Simulation summary

r2SCAN+rVV10 predicts that SbPS in P1 has a theoretical min. direct gap of 1.38 eV and a theoretical energy gap including spin-orbit interaction of 1.05 eV. r2SCAN+rVV10 with HSE06 band edges predicts that MgCdZn2Se4 in I-42m, no. 121 has a p-type doping limit above the VBM of -0.10 eV and an n-type doping limit below the CBM of -0.21 eV.